Q: What does PBE0-D3(BJ)//ωB97X-D3(BJ) give for dissociative electron attachment to gas-phase C2F5COF forming CF3⁻ and CF2CFO (parent molecule: pentafluoropropionyl fluoride) (remark: not checked against measurements)?
A: The 0 K thermochemical limit for the reaction is 1.78 eV.